| formula | space group | system | functional | remark | result | measured |
|---|---|---|---|---|---|---|
| hexagonal TiMoN2 | P-6m2, #187 | external pressure of 4 GPa | optB88-vdW | - | density of states N(E) averaged over approximately EF ± 0.2 eV 0.570 states/eV per atom; average Fermi velocity 2.456 10⁵ m/s | - |
| InTaN2F2 | P-4m2 | - | PBE | - | E_form -1.3 eV atom⁻¹ | - |
| trigonal Al3PAsSb | P3m1, #156 | - | PBEsol+D3 | without LO-TO splitting | top zone-centre optical mode 426 1/cm | - |
| orthorhombic LuNiC2 | Amm2, #38 | - | PBE | - | density of states N(E) averaged over approximately EF ± 0.2 eV 0.276 states/eV per atom; average Fermi velocity 3.915 10⁵ m/s; orientationally averaged unscreened plasma frequency 3.265 eV; ρ × λ (directional average) 20.76 10⁻¹⁶ Ω m² | - |
| hexagonal AlN | P6_3/mmc, #194 | - | r2SCAN | - | static relative permittivity 18 | AlN (hexagonal, P63mc): static permittivity = 8.9 (at 1 MHz) |
| CoPdSi2 | P21 | - | PBEsol | - | E_form -0.5 eV atom⁻¹ | - |
| Co3C | Pnma | -1.2% uniaxial strain along [100] | MACE-MPA-0 (machine-learned potential) | - | volume 9 A^3/atom | - |
| orthorhombic Li2MnGaF7 | Imma, #74 | - | PBE+U | - | total magnetic moment per atom 0.0 μB/atom | - |